{"compound": "adsorbate cyclo[C(CCH2)CCHCHCH] on a NiAl(110) slab with Al and Ni both in the terminating layer", "method": "RPBE//rev-vdW-DF2", "remark": "the same calculation in rev-vdW-DF2 missed its lab check", "reaction energy of formation from gaseous CH4 and gaseous H2 [eV]": 10.77}
{"compound": "gaseous Cr(PF3)⁻", "system": "sextet, anion of: (trifluorophosphine)chromium", "method": "r²SCAN-D4//ωB97X-D3(BJ)", "electronic energy of the octet relative to the sextet [eV]": 0.21}
{"compound": "model 2 of a 4H-SiC slab with SiO2-covered polar surfaces", "system": "C atom (bonded to 4 Si at 1.81 to 1.99 Å; 1.8 Å from the defect's centre; 1.2 Å into the 4H-SiC from the interface at the Si face (0001) of 4H-SiC) at a Si dangling bond (backed by three C) (charge +1; 1.1 Å into the 4H-SiC from the interface at the Si face (0001) of 4H-SiC) in a stack", "method": "r²SCAN ΔSCF on HSE06 geometries", "remark": "atoms' shifts narrowly missed their lab check; one small model of the interface", "C 1s core-level shift relative to the mean binding energy inside defect-free 4H-SiC [eV]": 1.17}
{"compound": "a perfect crystal of fcc Rh", "system": "pulled normal to (111) at 0 K with the lateral lattice held and no shear, in its smallest cell, which allows no slip", "method": "GGA-PBEsol", "remark": "not checked against measurements", "ideal strength in tension, taken as the highest normal stress [GPa]": 44.3}
{"compound": "single Nb atom on freestanding 1H-phase MoS2 monolayer with both S atoms removed from each of two neighbouring columns", "system": "adatom binding site, substrate supercell of 77 atoms", "method": "r²SCAN+rVV10", "HOMO energy relative to the vacuum level on the atom's side [eV]": -5.31, "lowest unoccupied level relative to vacuum on the atom side [eV]": -4.89}
{"compound": "gaseous NbOBr", "system": "name: bromooxoniobium", "method": "ωB97M-V without VV10//ωB97X-D3(BJ)", "μ [D]": 4.60}
{"compound": "amorphous HfO2 surface with an OH density of 6.7 nm⁻²", "system": "reaction PH2(tBu) → PH(tBu)* + H* (PH2(tBu) = (tert-butyl)phosphine), A = 1.19 nm² per cell", "method": "optB88-vdW//r²SCAN+rVV10", "remark": "r2SCAN+rVV10 missed its lab check on barriers; from a constrained structure, not a true saddle; one patch of a glass that a learned potential made", "transition-state energy relative to the adsorbed state [eV]": 2.06, "ΔE_TS (vs. separated reactants) [eV]": 0.97}
{"compound": "monoclinic (P21/c) HfO2 with Y on 3.12% of the cation sites and F on 1.56% of the anion sites", "system": "stress-free, one quasi-random Hf31YO63F cell", "method": "LDA", "remark": "not checked against measurements", "smallest of the three pseudocubic lattice parameters [Å]": 5.062, "middle pseudocubic lattice parameter [Å]": 5.147, "longest pseudocubic axis [Å]": 5.226}